Compound  Space group  Method  Remark  Mixing energy relative to MgAg<sub>2</sub>SnS<sub>4</sub> and MgNa<sub>2</sub>SnS<sub>4</sub> in the I-4 structure [meV atom⁻¹]
MgNaAgSnS<sub>4</sub>  I-4  HSE06 hybrid DFT  doubtful: the cell and its end members may not have kept one structure  12.37